## interstitial H at the (110) twin boundary in monoclinic HfO2, charge -1, one solute atom per 1.15 nm²
DFT (PBEsol) results
remark: not checked against measurements; no finite-size charge correction
most negative segregation energy from an interstitial site in bulk HfO$_2$ (negative if segregation is favoured): -0.43 eV